Calculated properties

Ir3Pd3Pt4H2 (R-3m); DFT (r2SCAN); heat of formation -0.01 eV per atom